First-principles data

WMoSe4 (P-6m2), excess electron self-trapped as a small polaron / r²SCAN+rVV10 (remark: no self-trapped carrier was found) / self-trapping energy: 0.00 eV
cubic Hf3N4, excess electron self-trapped as a small polaron / r2SCAN meta-GGA (remark: no self-trapped carrier was found) / self-trapping energy: 0.00 eV
SnSiSe3 (P21/c), self-localized hole / r²SCAN+rVV10 (remark: no self-trapped carrier was found) / self-trapping energy: 0.00 eV
BaB2Se4 (Cccm), self-localized hole / r²SCAN+rVV10 (remark: no self-trapped carrier was found) / self-trapping energy: 0.00 eV
HP3-SiS2, self-localized hole / r2SCAN meta-GGA / self-trapping energy: 0.04 eV / Et − Ev: 0.57 eV / lattice distortion energy: 0.53 eV
BeSiAsP (Cc), self-trapped hole / r2SCAN meta-GGA (remark: no self-trapped carrier was found) / self-trapping energy: 0.00 eV
LaZnSbO (P4/nmm), excess electron self-trapped as a small polaron / r2SCAN meta-GGA (remark: no self-trapped carrier was found) / self-trapping energy: 0.00 eV
CdSO4·H2O (P21/c), excess electron self-trapped as a small polaron / r2SCAN meta-GGA / self-trapping energy: 0.25 eV / energy level below the conduction band minimum: 1.88 eV / lattice distortion energy: 1.63 eV